{"compound": "RbNaCd3O4", "space_group": "Cm", "method": "r2SCAN meta-GGA", "electron effective mass along b [m_0]": 0.23, "electron effective mass at 20° from [101] [m_0]": 0.24, "effective mass of electrons at an angle of 20° to the crystallographic c axis [m_0]": 0.33}
{"compound": "Ba2MnMoO6", "space_group": "R-3m", "method": "r2SCAN+U", "effective mass of electrons in the (001) plane [m_0]": 1.8, "m_e*[001] [m_0]": 1.9}
{"compound": "Sr2Cu2ZrSe5", "space_group": "C2/m", "method": "r2SCAN meta-GGA", "electron effective mass along b [m_0]": 0.25, "electron effective mass at 15° from [10−1] [m_0]": 0.47, "electron effective mass at 7° from [101] [m_0]": 3.4}
{"compound": "Be4MnSe5", "space_group": "I-4", "method": "r2SCAN meta-GGA", "effective mass of electrons in the (001) plane [m_0]": 1.1, "m_e*[001] [m_0]": 0.97}
{"compound": "CeHgSbO", "space_group": "P4/nmm", "method": "r2SCAN meta-GGA", "effective mass of electrons in the (001) plane [m_0]": 0.36, "m_e*[001] [m_0]": 6.4}
{"compound": "Cs3RbAg2P2", "space_group": "Pm", "method": "r2SCAN+rVV10", "electron effective mass along b [m_0]": 0.32, "electron effective mass at 3° from [101] [m_0]": 0.43, "electron effective mass at 5° from [10−1] [m_0]": 0.53}
{"compound": "Ba4BiSbO", "space_group": "Cmcm", "method": "r2SCAN+rVV10", "m_e* along a [m_0]": 0.18, "m_e*[001] [m_0]": 0.18, "electron effective mass along b [m_0]": 0.85}
{"compound": "mullite-type Bi2Ga2Al2O9", "method": "r2SCAN meta-GGA", "m_e* along a [m_0]": 0.50, "m_e*[001] [m_0]": 0.51, "electron effective mass along b [m_0]": 1.4}